First-principles data

According to PBEsol, random substitution of tungsten by bromine in cubic W (Im-3m, cubic) (3.0 per 100 lattice sites) has a d_min(Br–Br) of 2.87 Å, a shortest Br–W distance of 2.45 Å and a d_min(W–W) of 2.65 Å.